Relaxed structures from a DFT study of the Ga vacancy at the Ga core of the Lomer edge dislocation in GaAs (F-43m)

They can include metastable forms and reference structures, such as a clean host or a free molecule. Learned potentials proposed many of the starting structures, and made any amorphous part.

The defect in the dipole's cell (As280Ga279, charge -2, net moment 1 μB), relaxed in r2SCAN:
559
Lattice="19.9079 -20.1493 -2.0116 19.9108 20.1493 1.9971 0 0 16.0337" pbc="T T T"
Ga 1.487 -0.838 -0.076
Ga 19.942 -18.026 -0.019
As 22.031 -16.572 -0.012
As 18.069 -16.525 -0.012
Ga 20.431 -12.265 -0.013
Ga 24.426 -12.292 -0.012
Ga 16.547 -12.165 -0.019
Ga 12.623 -11.981 -0.008
As 26.507 -10.884 -0.009
As 18.525 -10.763 -0.01
As 22.445 -10.819 -0.011
As 10.608 -10.671 -0.006
As 14.639 -10.692 -0.012
Ga 8.606 -6.66 -0.006
Ga 12.583 -6.675 -0.005
Ga 16.484 -6.566 -0.006
Ga 20.356 -6.48 -0.008
Ga 24.37 -6.471 -0.01
Ga 28.467 -6.374 -0.011
Ga 32.585 -6.374 -0.011
As 10.6 -5.361 -0.005
As 6.703 -5.204 -0.012
As 14.49 -5.224 -0.005
As 18.343 -5.039 -0.007
As 22.307 -5.029 -0.008
As 26.349 -4.975 -0.01
As 34.686 -4.978 -0.013
As 30.521 -4.852 -0.012
Ga 9.372 -1.23 -0.008
Ga 11.809 -1.231 -0.004
Ga 5.496 -0.808 -0.02
Ga 15.66 -0.817 -0.006
Ga 19.68 -0.741 -0.007
Ga 23.719 -0.697 -0.009
Ga 37.326 -0.713 -0.033
Ga 27.813 -0.619 -0.011
Ga 33.237 -0.622 -0.015
As 19.541 -19.41 1.995
Ga 22.249 -15.159 1.995
Ga 18.284 -15.109 1.995
As 20.321 -13.682 1.995
As 24.337 -13.742 1.994
As 16.471 -13.526 1.997
Ga 18.519 -9.37 1.997
Ga 22.445 -9.375 1.995
Ga 26.496 -9.395 1.994
Ga 30.528 -9.394 1.993
Ga 10.601 -9.326 1.999
Ga 14.623 -9.347 1.997
As 8.593 -8.007 1.999
As 12.62 -8.024 1.998
As 16.568 -7.938 1.998
As 20.46 -7.905 1.996
As 24.455 -7.932 1.994
As 28.506 -7.873 1.993
Ga 10.599 -4.026 1.999
Ga 14.37 -3.86 1.999
Ga 6.817 -3.85 1.998
Ga 18.146 -3.624 1.997
Ga 22.12 -3.597 1.996
Ga 26.216 -3.518 1.994
Ga 34.835 -3.522 1.99
Ga 30.533 -3.359 1.992
As 8.775 -2.51 1.998
As 12.424 -2.508 2
As 5.091 -2.207 1.995
As 16.097 -2.212 1.998
As 20.037 -2.148 1.997
As 24.049 -2.118 1.996
As 36.985 -2.121 1.986
As 28.218 -2.022 1.994
As 32.826 -2.024 1.991
Ga 8.152 1.904 1.996
Ga 13.032 1.917 1.998
Ga 4.027 2.068 1.973
Ga 17.169 2.101 1.997
Ga 21.184 2.148 1.997
Ga 25.121 2.208 1.996
Ga 35.918 2.195 1.984
Ga 28.786 2.682 1.993
Ga 32.253 2.681 1.992
As 10.609 3.108 2
As 6.222 3.469 1.997
As 14.984 3.467 1.999
As 19.09 3.585 1.998
As 23.061 3.639 1.997
As 26.763 3.935 1.995
As 34.278 3.928 1.992
As 30.519 4.28 1.994
Ga 8.605 7.724 2.006
Ga 12.634 7.723 2.001
Ga 16.707 7.869 1.999
Ga 20.697 7.906 1.997
Ga 24.587 8.015 1.994
Ga 28.5 8.178 1.992
As 10.618 9.252 2.004
As 14.627 9.267 1.999
As 18.683 9.339 1.998
As 22.603 9.404 1.994
As 26.492 9.481 1.993
Ga 24.604 13.627 1.981
Ga 16.755 13.672 2.007
Ga 20.76 13.69 2
As 18.792 15.105 2.009
As 22.748 15.159 1.961
Ga 19.941 -18.024 4.007
As 22.031 -16.572 4.002
As 18.068 -16.523 4.002
Ga 20.431 -12.265 4.004
Ga 24.426 -12.292 4.001
Ga 16.545 -12.163 4.013
Ga 12.622 -11.979 4.006
As 26.506 -10.885 3.997
As 18.524 -10.762 4.004
As 22.444 -10.819 4
As 10.606 -10.669 4.006
As 14.637 -10.691 4.008
Ga 8.614 -6.665 4.006
Ga 12.587 -6.677 4.002
Ga 16.485 -6.566 4.002
Ga 20.357 -6.48 4
Ga 24.37 -6.471 3.999
Ga 28.467 -6.376 3.998
Ga 32.584 -6.377 3.997
As 10.605 -5.361 4.004
As 6.71 -5.213 4.006
As 14.492 -5.224 4.003
As 18.344 -5.039 4.001
As 22.308 -5.03 4
As 26.349 -4.975 3.998
As 34.688 -4.976 3.996
As 30.522 -4.853 3.997
Ga 9.376 -1.234 4.004
Ga 11.812 -1.233 4.005
Ga 1.521 -0.758 4.01
Ga 5.516 -0.829 4.008
Ga 15.661 -0.818 4.002
Ga 19.68 -0.741 4.001
Ga 23.719 -0.697 4
Ga 37.318 -0.71 3.994
Ga 27.813 -0.62 3.998
Ga 33.232 -0.622 3.996
As 7.724 0.529 4.006
As 13.467 0.533 4.003
As 3.652 0.698 4.008
As 17.543 0.695 4.001
As 21.576 0.745 4.001
As 25.614 0.818 4
As 35.423 0.813 3.994
As 29.275 1.346 3.998
As 31.764 1.343 3.997
Ga 10.611 4.633 4.004
Ga 6.392 4.899 4.006
Ga 14.824 4.911 4.003
Ga 18.878 5.011 4.002
Ga 22.844 5.058 4.001
Ga 26.672 5.31 3.999
Ga 34.366 5.301 3.996
Ga 30.516 5.582 3.998
As 8.575 6.214 4.005
As 12.646 6.215 4.003
As 16.789 6.412 4.003
As 20.808 6.48 4.002
As 24.658 6.636 4
As 28.506 6.845 4
As 32.529 6.837 3.997
Ga 14.638 10.752 4.007
Ga 18.683 10.786 4.003
Ga 22.604 10.799 4.001
Ga 26.495 10.834 3.995
As 16.665 12.21 4.008
As 24.546 12.239 3.988
As 12.628 12.277 4.004
As 20.663 12.253 4
Ga 19.004 16.542 4.003
Ga 22.952 16.523 3.996
As 21.07 17.999 4.002
As 19.546 -19.418 6.001
Ga 22.254 -15.165 6.019
Ga 18.308 -15.147 6.034
As 20.326 -13.688 6.008
As 24.344 -13.742 6.002
As 16.491 -13.551 6.02
Ga 18.521 -9.368 6.008
Ga 22.447 -9.375 6.005
Ga 26.497 -9.397 6.002
Ga 30.526 -9.397 5.999
Ga 10.6 -9.324 6.011
Ga 14.618 -9.338 6.009
As 8.591 -8.005 6.013
As 12.615 -8.018 6.009
As 16.569 -7.936 6.007
As 20.462 -7.904 6.005
As 24.456 -7.932 6.003
As 28.507 -7.873 6.002
Ga 10.599 -4.026 6.009
Ga 14.369 -3.86 6.008
Ga 6.817 -3.85 6.014
Ga 18.146 -3.624 6.005
Ga 22.12 -3.597 6.004
Ga 26.216 -3.518 6.003
Ga 34.834 -3.522 6.002
Ga 30.533 -3.359 6.002
As 8.775 -2.51 6.009
As 12.424 -2.508 6.01
As 5.092 -2.206 6.022
As 16.096 -2.212 6.006
As 20.037 -2.148 6.005
As 24.049 -2.118 6.004
As 36.984 -2.121 6.002
As 28.218 -2.022 6.003
As 32.826 -2.024 6.002
Ga 8.152 1.904 6.016
Ga 13.031 1.916 6.008
Ga 4.026 2.069 6.042
Ga 17.169 2.101 6.006
Ga 21.183 2.148 6.005
Ga 25.122 2.208 6.005
Ga 35.918 2.196 6.003
Ga 28.786 2.683 6.003
Ga 32.253 2.681 6.002
As 10.609 3.108 6.009
As 6.222 3.469 6.014
As 14.984 3.467 6.008
As 19.09 3.585 6.006
As 23.061 3.639 6.005
As 26.763 3.935 6.003
As 34.278 3.928 6.001
As 30.519 4.28 6.002
Ga 8.604 7.724 6.004
Ga 12.631 7.719 6.007
Ga 16.708 7.867 6.007
Ga 20.698 7.905 6.006
Ga 24.59 8.015 6.005
Ga 28.496 8.183 6.005
As 10.617 9.25 6.005
As 14.624 9.26 6.008
As 18.684 9.338 6.008
As 22.606 9.402 6.006
As 26.489 9.489 6.006
Ga 24.627 13.594 6.006
Ga 16.759 13.675 6.009
Ga 20.762 13.675 6.008
As 18.807 15.116 6.008
As 22.77 15.114 6.009
As 18.128 -16.594 8.038
As 22.062 -16.593 8.006
Ga 20.435 -12.267 8.013
Ga 24.43 -12.296 8.01
Ga 16.545 -12.159 8.015
Ga 12.624 -11.98 8.014
As 26.509 -10.884 8.006
As 18.528 -10.762 8.011
As 22.448 -10.821 8.008
As 10.608 -10.671 8.014
As 14.637 -10.688 8.013
Ga 8.606 -6.659 8.018
Ga 12.582 -6.672 8.013
Ga 16.484 -6.565 8.011
Ga 20.357 -6.479 8.009
Ga 24.371 -6.471 8.007
Ga 28.467 -6.375 8.006
Ga 32.584 -6.375 8.004
As 10.598 -5.358 8.015
As 6.703 -5.203 8.025
As 14.49 -5.223 8.012
As 18.343 -5.038 8.01
As 22.308 -5.029 8.009
As 26.349 -4.975 8.007
As 34.685 -4.979 8.005
As 30.521 -4.852 8.007
Ga 9.372 -1.23 8.015
Ga 11.809 -1.231 8.015
Ga 5.496 -0.808 8.036
Ga 15.66 -0.817 8.01
Ga 19.68 -0.741 8.01
Ga 23.719 -0.697 8.008
Ga 37.325 -0.712 8.02
Ga 27.813 -0.619 8.007
Ga 33.237 -0.622 8.008
As 7.725 0.535 8.024
As 13.467 0.532 8.012
As 17.543 0.695 8.01
As 21.576 0.745 8.009
As 25.614 0.818 8.009
As 35.427 0.81 8.006
As 29.277 1.345 8.007
As 31.766 1.341 8.006
Ga 10.622 4.638 8.011
Ga 6.42 4.925 8.007
Ga 14.828 4.912 8.012
Ga 18.881 5.011 8.011
Ga 22.846 5.057 8.01
Ga 26.675 5.309 8.009
Ga 34.373 5.295 8.01
Ga 30.521 5.58 8.008
As 8.594 6.23 8.005
As 12.653 6.218 8.012
As 16.792 6.412 8.012
As 20.809 6.479 8.011
As 24.661 6.635 8.01
As 28.51 6.843 8.008
As 32.535 6.833 8.007
Ga 14.638 10.752 8.01
Ga 18.683 10.786 8.013
Ga 22.603 10.799 8.011
Ga 26.493 10.836 8.016
As 16.665 12.211 8.009
As 24.544 12.242 8.025
As 12.627 12.275 8.012
As 20.663 12.254 8.015
Ga 19.004 16.542 8.014
Ga 22.952 16.525 8.021
As 21.069 18.001 8.013
Ga 20.01 -18.137 8.083
Ga 1.487 -0.829 8.093
As 3.632 0.711 8.062
As 19.803 -19.718 10.003
Ga 22.256 -15.179 10.012
Ga 18.302 -15.137 10.013
As 20.331 -13.691 10.012
As 24.346 -13.747 10.011
As 16.487 -13.545 10.015
Ga 18.521 -9.367 10.014
Ga 22.448 -9.375 10.012
Ga 26.499 -9.396 10.011
Ga 30.529 -9.395 10.01
Ga 10.6 -9.325 10.018
Ga 14.619 -9.338 10.015
As 8.591 -8.007 10.02
As 12.615 -8.017 10.017
As 16.569 -7.935 10.015
As 20.462 -7.904 10.013
As 24.457 -7.932 10.011
As 28.508 -7.872 10.011
Ga 10.587 -4.021 10.018
Ga 14.367 -3.859 10.015
Ga 6.791 -3.827 10.028
Ga 18.145 -3.623 10.014
Ga 22.12 -3.596 10.013
Ga 26.216 -3.518 10.011
Ga 34.842 -3.516 10.008
Ga 30.536 -3.354 10.011
As 8.764 -2.502 10.021
As 12.42 -2.511 10.017
As 5.068 -2.181 10.048
As 16.094 -2.211 10.015
As 20.036 -2.148 10.014
As 24.049 -2.118 10.013
As 36.984 -2.141 10.012
As 28.217 -2.022 10.011
As 32.827 -2.026 10.01
Ga 8.186 1.92 10.024
Ga 13.038 1.92 10.016
Ga 17.172 2.101 10.014
Ga 21.186 2.148 10.014
Ga 25.125 2.208 10.013
Ga 35.942 2.184 10.021
Ga 28.793 2.682 10.013
Ga 32.265 2.677 10.012
As 10.628 3.116 10.015
As 6.284 3.508 10.006
As 14.99 3.468 10.016
As 19.093 3.585 10.015
As 23.064 3.639 10.014
As 26.769 3.933 10.012
As 34.296 3.917 10.012
As 30.529 4.276 10.011
Ga 8.608 7.726 10.016
Ga 12.636 7.723 10.017
Ga 16.708 7.869 10.016
Ga 20.698 7.906 10.015
Ga 24.587 8.015 10.014
Ga 28.5 8.178 10.013
As 10.62 9.252 10.016
As 14.628 9.267 10.018
As 18.684 9.339 10.018
As 22.603 9.404 10.017
As 26.493 9.48 10.016
Ga 24.602 13.63 10.032
Ga 16.755 13.672 10.01
Ga 20.76 13.692 10.016
As 18.793 15.107 10.009
Ga 4.126 2.11 10.092
As 22.745 15.166 10.058
Ga 20.016 -18.144 11.937
As 18.132 -16.6 11.983
As 22.063 -16.594 12.016
Ga 20.435 -12.267 12.012
Ga 24.431 -12.296 12.013
Ga 16.545 -12.159 12.015
Ga 12.624 -11.98 12.019
As 26.509 -10.884 12.015
As 18.527 -10.763 12.017
As 22.448 -10.821 12.015
As 10.608 -10.671 12.021
As 14.637 -10.688 12.018
Ga 8.605 -6.659 12.023
Ga 12.582 -6.671 12.02
Ga 16.484 -6.564 12.019
Ga 20.357 -6.478 12.017
Ga 24.372 -6.471 12.015
Ga 28.469 -6.374 12.015
Ga 32.59 -6.371 12.014
As 10.598 -5.358 12.021
As 6.702 -5.206 12.023
As 14.49 -5.222 12.02
As 18.343 -5.038 12.018
As 22.308 -5.029 12.017
As 26.35 -4.975 12.015
As 34.69 -4.974 12.014
As 30.523 -4.851 12.014
Ga 9.38 -1.221 12.022
Ga 11.814 -1.235 12.022
Ga 15.66 -0.817 12.019
Ga 5.46 -0.712 12.026
Ga 19.68 -0.741 12.018
Ga 23.72 -0.697 12.017
Ga 37.419 -0.713 12.01
Ga 27.813 -0.619 12.015
Ga 33.26 -0.623 12.013
As 7.748 0.55 12.024
As 13.469 0.533 12.02
As 17.544 0.695 12.018
As 21.577 0.745 12.018
As 3.594 0.769 12.025
As 25.615 0.818 12.017
As 35.473 0.779 12.011
As 29.284 1.341 12.015
As 31.778 1.335 12.014
Ga 10.627 4.64 12.022
Ga 6.427 4.924 12.023
Ga 14.831 4.913 12.02
Ga 18.881 5.011 12.019
Ga 22.845 5.057 12.018
Ga 26.675 5.309 12.016
Ga 34.374 5.295 12.013
Ga 30.523 5.577 12.015
As 8.599 6.232 12.022
As 12.657 6.221 12.022
As 16.794 6.414 12.021
As 20.809 6.48 12.02
As 24.66 6.634 12.018
As 28.512 6.839 12.016
As 32.536 6.832 12.014
Ga 14.644 10.761 12.022
Ga 18.683 10.794 12.019
Ga 22.595 10.807 12.02
Ga 26.493 10.834 12.019
As 16.67 12.224 12.025
As 24.544 12.238 12.024
As 12.629 12.278 12.022
As 20.657 12.264 12.023
Ga 19.057 16.574 11.982
Ga 22.85 16.654 12.067
As 20.959 18.144 12.195
As 19.549 -19.422 14.02
Ga 18.31 -15.151 13.989
Ga 22.254 -15.166 14.005
As 20.326 -13.689 14.016
As 24.344 -13.742 14.02
As 16.493 -13.553 14.008
Ga 18.521 -9.367 14.02
Ga 22.447 -9.375 14.018
Ga 26.498 -9.396 14.019
Ga 30.528 -9.395 14.02
Ga 10.6 -9.325 14.024
Ga 14.618 -9.338 14.021
As 8.591 -8.008 14.025
As 12.615 -8.018 14.023
As 16.569 -7.936 14.022
As 20.462 -7.904 14.021
As 24.456 -7.932 14.02
As 28.507 -7.872 14.019
Ga 10.588 -4.022 14.025
Ga 14.367 -3.86 14.025
Ga 6.791 -3.827 14.019
Ga 18.145 -3.624 14.022
Ga 22.119 -3.596 14.021
Ga 26.216 -3.518 14.019
Ga 34.845 -3.515 14.018
Ga 30.537 -3.354 14.017
As 8.765 -2.504 14.021
As 12.42 -2.512 14.028
As 5.067 -2.182 14.003
As 16.095 -2.212 14.023
As 20.036 -2.148 14.022
As 24.048 -2.118 14.021
As 36.989 -2.143 14.009
As 28.217 -2.022 14.019
As 32.828 -2.026 14.016
Ga 8.187 1.921 14.023
Ga 13.038 1.92 14.024
Ga 4.127 2.108 13.958
Ga 17.172 2.101 14.022
Ga 21.186 2.148 14.022
Ga 25.125 2.208 14.021
Ga 35.943 2.183 14.001
Ga 28.793 2.681 14.016
Ga 32.266 2.676 14.016
As 10.629 3.116 14.028
As 6.284 3.508 14.04
As 14.99 3.468 14.024
As 19.093 3.585 14.023
As 23.064 3.639 14.022
As 26.769 3.933 14.019
As 34.297 3.916 14.014
As 30.53 4.274 14.018
Ga 8.609 7.727 14.029
Ga 12.637 7.725 14.026
Ga 16.709 7.871 14.024
Ga 20.696 7.908 14.023
Ga 24.586 8.016 14.021
Ga 28.499 8.178 14.019
As 10.62 9.253 14.028
As 14.629 9.269 14.025
As 18.683 9.343 14.025
As 22.602 9.405 14.022
As 26.492 9.481 14.021
Ga 24.602 13.627 14.022
Ga 16.781 13.701 14.025
Ga 20.742 13.71 14.024
As 18.801 15.157 14.026
As 22.745 15.153 14.026
As 20.964 18.136 15.85
As 7.725 0.535 16.022
As 13.467 0.532 16.027
As 3.631 0.709 15.988
As 17.543 0.695 16.027
As 21.576 0.745 16.026
As 25.614 0.818 16.026
As 35.427 0.809 16.015
As 29.278 1.345 16.023
As 31.766 1.341 16.022
Ga 10.623 4.639 16.033
Ga 6.42 4.925 16.039
Ga 14.829 4.913 16.029
Ga 18.88 5.011 16.027
Ga 22.845 5.058 16.026
Ga 26.674 5.309 16.023
Ga 34.374 5.294 16.015
Ga 30.522 5.577 16.021
As 8.595 6.23 16.038
As 12.654 6.22 16.031
As 16.792 6.414 16.028
As 20.809 6.48 16.027
As 24.66 6.634 16.024
As 28.512 6.84 16.023
As 32.536 6.831 16.019
Ga 14.644 10.761 16.029
Ga 18.683 10.794 16.03
Ga 22.595 10.807 16.025
Ga 26.493 10.834 16.023
As 16.67 12.224 16.026
As 24.544 12.238 16.02
As 12.629 12.278 16.03
As 20.657 12.264 16.024
Ga 22.85 16.647 15.991
Ga 19.064 16.572 16.074
